At the PBEsol on HSE06 geometries level, F on O's site next to Sc on Hf's site in HfO2 in Pca21 (charge +1, spin 1/2, on the O site with 3 Hf at a mean 2.10 Å, about C1 symmetry, nucleus: O with 2 Hf at 2.14 to 2.24 Å and 1 Sc at 2.27 Å, with the most spin) (remark: a lower, rearranged state exists; the electron may be partly the host's own) shows an isotropic part of the ¹⁷O hyperfine tensor of -21.4 MHz, a uniaxial hyperfine constant b of the oxygen-17 nucleus (A∥ = a + 2b) of -78.0 MHz, a ¹⁷O NQCC of -7.74 MHz and a Voronoi spin population of the atom of 0.525 electrons.
According to HSE06 hybrid DFT, a Ru substitutional on Al in α-Al2O3 (charge -2, spin 1/2, about C1 symmetry, nucleus: O with 3 Al at 1.79 to 1.95 Å and 1 Ru at 2.14 Å, 2.14 Å from the atom with the most spin, mean of 2 alike) (remark: this charge is never the stable one) has an isotropic part of the ¹⁷O hyperfine tensor of -8.00 MHz, a uniaxial hyperfine constant b of the oxygen-17 nucleus (A∥ = a + 2b) of -1.55 MHz, a ¹⁷O NQCC of 2.33 MHz, a quadrupole asymmetry parameter of 0.48, a Voronoi spin population of the atom of 0.005 electrons and an atomic s spin population ρs (PAW sphere) of 0.001 electrons.